According to PBE0-D3(BJ)//ωB97X-D3(BJ), the ionizing electron–CoCl2(AsH3) collision producing CoCl2 + AsH3⁺ + 2e in the gas phase (remark: not checked against measurements) has an Eth (thermochemical, 0 K) of 10.30 eV.
At the r²SCAN level, interstitially incorporated Ir in amorphous Ta50Si20N30 (geometry-optimized from the largest cavities, site average) (remark: a learned potential made the glass) shows a QB(Ir), relaxed site of -1.67 e, an Ir Bader volume at the local minimum of 21.7 Å^3, a magnetic moment of Ir at rest of 0.0 μ_B and a nearest-neighbour distance from Ir at its equilibrium position of 2.27 Å.
According to transition-state theory on rev-vdW-DF2//r2SCAN+rVV10, the reaction [C4H7O2]* + HfCp(NMe2)3 → NMe2* + [C4H7O2]Hf(C5H5)(NMe2)2 (HfCp(NMe2)3 = (cyclopentadienyl)tris(dimethylamido)hafnium) at a full inhibitor layer of butanoic acid (bound by nPrCOOH + NH2* → C4H7O2* + NH3; 4.3 per nm²) on amorphous Si3N4 with 4.3×10¹⁴ cm⁻² NH2 and 4.3×10¹⁴ cm⁻² NH (1.16 nm² slab cell, gas phase at 10 Pa) (remark: not checked against measurements; from a constrained structure, not a true saddle; its edge-sharing tetrahedra may be unusually reactive; one patch of a glass that a learned potential made; the final products' energy is unknown; the slab has a lower form; with estimated vibrations) has a log10 of the net turnover frequency in s⁻¹ at 150 °C, neglecting competing reactions of -77.6, a log10 of the net turnover frequency in s⁻¹ at 250 °C, neglecting competing reactions of -63.6 and a log10 of the net turnover frequency in s⁻¹ at 350 °C, neglecting competing reactions of -54.1.
According to PBEsol on r2SCAN geometries, molybdenum interstitial in methylated silica glass (SiCOH) with two methyls per three silicon atoms (q = +1, EF = Eg/2 above the VBM, average of the lowest-energy sites of all cells) (remark: not checked against measurements; the glass is a bond-switching model) has an incorporation energy with respect to bulk Mo of 5.21 eV and an E_sol (ref. free Mo atom) of -1.91 eV.